Computed values

Cs4CaF5 in I4/m, neutral Ca interstitial, 30-atom cell, from the pure elements / r2SCAN+SOC (remark: doubtful: it includes the strain energy of another functional's geometry) / defect formation enthalpy ΔHf 2.43 eV
Ti8Ta6Al in R-3, (0001) surface, 11.2 Å film / r²SCAN / mean density of states in a window of roughly ±0.2 eV centred on EF 1.324 states/eV per atom
Pt4 Si4 Ti3 in C2/m, neutral antisite platinum on the titanium sublattice (13-fold site), 33-atom supercell, elemental reference states / PET-OMAD-S (machine-learned potential) / defect formation enthalpy ΔHf 1.46 eV
Ag1 Al1 S1 Te1 in I212121, iodine atom occupying a tellurium lattice site, 1 in every 8 substituted / r²SCAN / lattice constant a 5.956 angstrom / unit-cell edge length b 6.328 angstrom / c lattice constant 10.98 angstrom / doped-site bond distance d_avg, averaged over the 4 nearest neighbours 3.274 angstrom / change in cell volume per atom 1.050 %